Computed values

When the (0001) face of hexagonal close-packed Y (film thickness 16.7 Å) is calculated with WC (remark: doubtful: it includes the strain energy of another functional's geometry), the surface energy σ is 1.09 J/m². When the (11-20) face of trigonal GaIn2PAs2 (P3m1, No. 156) (film thickness 8.4 Å) is calculated with r²SCAN (remark: doubtful: it includes the strain energy of another functional's geometry), the surface energy σ is 0.61 J/m². We ran PET-OMat-S (machine-learned potential) on the (010) face of monoclinic Y2LuLaO6 (Cm, No. 8) (film thickness 3.6 Å) and found that its surface energy σ is 1.00 J/m². We ran r²SCAN on the (100) face of orthorhombic Sb2Te3 (Immm, No. 71) (film thickness 6.5 Å) (remark: doubtful: it includes the strain energy of another functional's geometry) and found that its surface energy σ is 0.19 J/m². When the (010) face of orthorhombic ordered Mo0.75W0.25Si2 (Immm, No. 71) (film thickness 3.9 Å) is calculated with SevenNet-l3i5 (machine-learned potential), the surface energy σ is 1.22 J/m². When the (100) surface of InScO3 (C2/m) (5.7 Å film) is calculated with LDA (remark: doubtful: it includes the strain energy of another functional's geometry), the surface energy σ is 1.31 J/m². When the (111) face of L12 PtNi3 (Pm-3m, No. 221) (film thickness 6.2 Å) is calculated with MEAM (force field), the surface energy σ is 1.61 J/m². When the (0001) surface of D019 Ti3In (P63/mmc) (7.1 Å film) is calculated with PET-OMAD-S (machine-learned potential), the surface energy σ is 1.75 J/m². When the (001) surface of rock-salt RbCl (Fm-3m) (13.1 Å film) is calculated with PBE+D3(BJ) (remark: doubtful: it includes the strain energy of another functional's geometry), the surface energy σ is 0.20 J/m². We ran PET-OMat-S (machine-learned potential) on the (010) surface of PdNiGeSi (Pmc21) (6.1 Å film) and found that its surface energy σ is 1.31 J/m². We ran GGA-PBEsol on the (100) face of orthorhombic WVN2 (Imm2, No. 44) (film thickness 4.2 Å) and found that its surface energy σ is 3.16 J/m². When the (100) face of tetragonal NiCoFe2 (I-4m2, No. 119) (film thickness 7.0 Å) is calculated with GGA-PBE, the surface energy σ is 2.34 J/m². We ran GGA-PBE on the (100) face of tetragonal ZrSiTe (P4/nmm, No. 129) (film thickness 20.4 Å) (remark: doubtful: it includes the strain energy of another functional's geometry) and found that its surface energy σ is 1.34 J/m². When the (001) face of NaCl-type MgSe (film thickness 13.6 Å) is calculated with SCAN (remark: doubtful: it includes the strain energy of another functional's geometry), the surface energy σ is 0.41 J/m². When the (110) face of tetragonal In2CuAu3 (P4mm, No. 99) (film thickness 10.0 Å) is calculated with WC (remark: doubtful: it includes the strain energy of another functional's geometry), the surface energy σ is 0.73 J/m². We ran GGA-PBEsol on the (100) face of orthorhombic ordered Mg0.25Zn0.75O (Imm2, No. 44) (film thickness 6.9 Å) and found that its surface energy σ is 1.18 J/m². When the (110) face of tetragonal Al2NiRh (P4/mmm, No. 123) (film thickness 10.4 Å) is calculated with GGA-PBEsol, the surface energy σ is 1.86 J/m². When the (100) surface of KHg2 (Imma) (5.1 Å film) is calculated with r²SCAN, the surface energy σ is 0.30 J/m². When the (100) surface of KLaTiO4 (P4/nmm) (7.6 Å film) is calculated with GGA-PBEsol, the surface energy σ is 0.84 J/m². We ran GGA-PBE on the (010) face of monoclinic ordered Hf0.5Ti0.5Si (P21/m, No. 11) (film thickness 7.4 Å) (remark: doubtful: it includes the strain energy of another functional's geometry) and found that its surface energy σ is 1.91 J/m². When the (001) surface of MnNi2Ge2 (Cmcm) (9.6 Å film) is calculated with r²SCAN (remark: doubtful: it includes the strain energy of another functional's geometry), the surface energy σ is 0.63 J/m². When the (100) surface of Cd2Al5 (I4/mmm) (4.4 Å film) is calculated with PW91 (remark: doubtful: it includes the strain energy of another functional's geometry), the surface energy σ is 0.81 J/m². When the (10-10) face of hexagonal Mg4PBr5 (P-62m, No. 189) (film thickness 20.4 Å) is calculated with r2SCAN+rVV10 (remark: doubtful: it includes the strain energy of another functional's geometry), the surface energy σ is 0.21 J/m². When the (11-20) face of hexagonal ordered Sr0.5Ca0.5O (P-6m2, No. 187) (film thickness 5.1 Å) is calculated with rigid-ion Morse (force field), the surface energy σ is 1.18 J/m². We ran SevenNet-l3i5 (machine-learned potential) on the (11-20) face of trigonal ZnLi2Si3 (P3m1, No. 156) (film thickness 6.1 Å) and found that its surface energy σ is 0.47 J/m². When the (100) surface of TiBrCl (P4/nmm) (8.8 Å film) is calculated with LDA, the surface energy σ is 0.30 J/m². When the (100) face of tetragonal Al2NiNb (I-4m2, No. 119) (film thickness 5.7 Å) is calculated with LDA (remark: doubtful: it includes the strain energy of another functional's geometry), the surface energy σ is 2.30 J/m². We ran r²SCAN on the (11-20) face of hexagonal NiCo (P-6m2, No. 187) (film thickness 4.9 Å) (remark: doubtful: it includes the strain energy of another functional's geometry) and found that its surface energy σ is 2.56 J/m². When the (11-20) face of trigonal In3NiPd (P3m1, No. 156) (film thickness 6.7 Å) is calculated with PET-OMat-S (machine-learned potential), the surface energy σ is 0.77 J/m². We ran WC on the (11-20) face of rhombohedral GaAlO3 (R3c, No. 161) (film thickness 4.9 Å) (remark: doubtful: it includes the strain energy of another functional's geometry) and found that its surface energy σ is 1.80 J/m². We ran GGA-PBE on the (110) face of cubic SnAgLi2 (Fm-3m, No. 225) (film thickness 4.5 Å) (remark: doubtful: it includes the strain energy of another functional's geometry) and found that its surface energy σ is 0.55 J/m². We ran PET-MAD-S 1.6 (machine-learned potential) on the (10-10) face of hexagonal Cu3Mg2Si (P63/mmc, No. 194) (film thickness 4.3 Å) and found that its surface energy σ is 1.38 J/m².